First-principles data

| formula | system | functional | remark | result |
|---|---|---|---|---|
| Cu(110) slab with a single Ru-for-Cu substitution at 1.2 Å depth | - | BEEF-vdW on rescaled rev-vdW-DF2 geometries | the same calculation in rev-vdW-DF2 missed its lab check on pure metals | energy to replace one copper atom with ruthenium using the elemental solids as reservoirs 1.03 eV; energy change on moving the impurity to this site from an equivalent site 3.7 Å below the surface 0.17 eV |
| substitutional Ni on one Si site 1.9 Å below the Si-terminated NbSi2(10-12) surface | - | r2SCAN+rVV10 on rescaled rev-vdW-DF2 geometries | the same calculation in rev-vdW-DF2 missed its lab check on pure metals | substitutional defect formation energy E_f (μ_Ni from ferromagnetic bulk Ni, μ_Si from bulk Si) 1.14 eV; energy change on moving the impurity to this site from an equivalent site 4.1 Å below the surface -0.31 eV |
| one tin atom incorporated at the ruthenium lattice site 4.2 Å below the ruthenium/silicon-terminated (110) surface of RuSi with the CsCl-type structure | - | rev-vdW-DF2 | this method missed its lab check on pure metals | energy change on replacing one ruthenium atom with tin (source: solid α-tin, sink: solid ruthenium) 4.77 eV |
| substitutional Sb at a lattice site 4.0 Å below the ferromagnetic Co(0001) surface | - | rev-vdW-DF2 | this method missed its lab check on pure metals | substitution energy of Sb for Co (Sb referenced to gas-phase SbH3 minus 3/2 H2, Co to ferromagnetic bulk Co) -0.64 eV |
| single C impurity on a lattice site in the uppermost plane of the stepped (211) surface of Ir | carbon relaxes away from the ideal site | BEEF-vdW on rescaled rev-vdW-DF2 geometries | the same calculation in rev-vdW-DF2 missed its lab check on pure metals | substitutional incorporation energy (C supplied by gaseous CH4 minus 2 H2, displaced Ir going to crystalline Ir) 1.80 eV; energy change on moving the impurity to this site from an equivalent site 4.6 Å below the surface -2.45 eV |
| Ag_Ti in a-TiSi | mean of the per-site values | r²SCAN | not checked against measurements; a learned potential made the glass | E_f of the substitutional defect relative to bulk Ag and bulk Ti 1.96 eV |
| Cl_Si in Ti5Si3(0001) (Si/Ti-terminated, site depth 5.1 Å) | - | rev-vdW-DF2 | this method missed its lab check on pure metals | ΔE for host + HCl(g) → host with Cl replacing one Si + ½ H2(g) + Si(s) 1.99 eV |
| Rh(100) slab with a single Mo-for-Rh substitution at 3.7 Å depth | - | BEEF-vdW on rescaled rev-vdW-DF2 geometries | the same calculation in rev-vdW-DF2 missed its lab check on pure metals | energy to replace one rhodium atom with molybdenum using the elemental solids as reservoirs -0.77 eV |
| Sn in place of one Al atom 4.2 Å below the Al/Ni-terminated NiAl(110) surface | - | r2SCAN+rVV10 on rescaled rev-vdW-DF2 geometries | the same calculation in rev-vdW-DF2 missed its lab check on pure metals | energy change on replacing one aluminum atom with tin (source: solid α-tin, sink: solid aluminum) 1.69 eV |
| Sn_Co in CoSi(100) (Co/Si-terminated, site depth 0.1 Å) | tin relaxes away from the ideal site | rev-vdW-DF2 | this method missed its lab check on pure metals; the clean slab may be magnetic; metastable, as the impurity lies lower away from the site | substitution energy (Sn taken from solid α-Sn, Co returned to ferromagnetic solid Co) 0.23 eV |
| W_Al in Al3Sc(111) (Al/Sc-terminated, site depth 2.5 Å) | - | BEEF-vdW on rescaled rev-vdW-DF2 geometries | the same calculation in rev-vdW-DF2 missed its lab check on pure metals | energy to replace one aluminum atom with tungsten using the elemental solids as reservoirs 1.39 eV; energy change on moving the impurity to this site from an equivalent site 4.9 Å below the surface -0.09 eV |
| Al-terminated Al3Ta(110) with one Ta atom 4.0 Å below the surface replaced by C | carbon relaxes away from the ideal site | rev-vdW-DF2 | this method missed its lab check on pure metals | substitutional incorporation energy (C supplied by gaseous CH4 minus 2 H2, displaced Ta going to crystalline Ta) 4.29 eV |
| W(110) slab with a single In-for-W substitution at 4.4 Å depth | - | r2SCAN+rVV10 on rescaled rev-vdW-DF2 geometries | the same calculation in rev-vdW-DF2 missed its lab check on pure metals | E_form(In_W) with respect to InH3(g) − 3/2 H2(g) and solid W -0.18 eV |
| F-doped Pd(111) (one substitutional F in the topmost layer) | fluorine relaxes away from the ideal site | r2SCAN+rVV10 on rescaled rev-vdW-DF2 geometries | the same calculation in rev-vdW-DF2 missed its lab check on pure metals | ΔE for host + HF(g) → host with F replacing one Pd + ½ H2(g) + Pd(s) 1.08 eV; energy change on moving the impurity to this site from an equivalent site 4.5 Å below the surface -1.49 eV |
| I in place of one N atom in the top plane of the N-terminated ε-TaN(10-11) surface | iodine relaxes away from the ideal site | rev-vdW-DF2 | this method missed its lab check on pure metals; metastable, as the impurity lies lower away from the site | substitution energy (I taken from gaseous HI minus ½ H2, N returned to gaseous NH3 minus 3/2 H2) -0.37 eV; energy change on moving the impurity to this site from an equivalent site 4.8 Å below the surface -10.91 eV |
| W_Ir in a-Ir45Ta55 | mean of the per-site values | RPBE on r2SCAN geometries | not checked against measurements; a learned potential made the glass; only 2 sites gave a value | E_f of the substitutional defect relative to bulk W and bulk Ir 1.29 eV |
| Si-terminated TaSi2(10-12) with one Ta atom 1.2 Å below the surface replaced by Sn | tin relaxes away from the ideal site | BEEF-vdW on rescaled rev-vdW-DF2 geometries | the same calculation in rev-vdW-DF2 missed its lab check on pure metals | energy change on replacing one tantalum atom with tin (source: solid α-tin, sink: solid tantalum) 1.66 eV |
| substitutional Ti at a lattice site 2.0 Å below the ferromagnetic Ni(111) surface | - | r2SCAN+rVV10 on rescaled rev-vdW-DF2 geometries | the same calculation in rev-vdW-DF2 missed its lab check on pure metals | substitution energy of Ti for Ni relative to solid Ti and ferromagnetic bulk Ni -1.40 eV; energy change on moving the impurity to this site from an equivalent site 4.0 Å below the surface -0.19 eV |
| H in place of one Co atom 3.8 Å below the Si-terminated CoSi2(111) surface | H sits at the side of the vacancy, whose formation is included | r2SCAN+rVV10 on rescaled rev-vdW-DF2 geometries | the same calculation in rev-vdW-DF2 missed its lab check on pure metals; the thin clean slab is slightly more stable with its upper planes slid | substitution energy (H taken from gaseous ½ H2, Co returned to ferromagnetic solid Co) 2.52 eV |
| Ru(10-10) slab with a single Ni-for-Ru substitution at 3.0 Å depth | - | r2SCAN+rVV10 on rescaled rev-vdW-DF2 geometries | the same calculation in rev-vdW-DF2 missed its lab check on pure metals | substitutional defect formation energy E_f (μ_Ni from ferromagnetic bulk Ni, μ_Ru from bulk Ru) 0.53 eV; energy change on moving the impurity to this site from an equivalent site 4.6 Å below the surface 0.13 eV |
| Ti in place of one Si atom 3.1 Å below the Si-terminated C54-TiSi2(111) surface | axes a < b < c | r2SCAN+rVV10 on rescaled rev-vdW-DF2 geometries | the same calculation in rev-vdW-DF2 missed its lab check on pure metals; the clean surface is partly reconstructed | energy to replace one silicon atom with titanium using the elemental solids as reservoirs 0.22 eV; energy change on moving the impurity to this site from an equivalent site 4.4 Å below the surface -0.53 eV |
| Ag_Ta in a-Ta2N | mean of the per-site values | RPBE on r2SCAN geometries | not checked against measurements; a learned potential made the glass | E_f of the substitutional defect relative to bulk Ag and bulk Ta 2.41 eV |
| Cu_Mo in a-MoN | mean of the per-site values | r²SCAN | not checked against measurements; a learned potential made the glass | E_f of the substitutional defect relative to bulk Cu and bulk Mo 1.78 eV |
| Mo in place of one Si atom 5.4 Å below the Sc-terminated ScSi(010) surface | axes c < a < b | rev-vdW-DF2 | this method missed its lab check on pure metals | energy to replace one silicon atom with molybdenum using the elemental solids as reservoirs 3.22 eV |